Computed values

Calculations on GaTeS (P21/c) with r²SCAN yield a median optical excitation energy of 1.913 eV.